trigonal HfAl4C4 (P-3m1, trigonal) by r²SCAN -> phonon-limited resistivity at 300 K 110.0 μΩ cm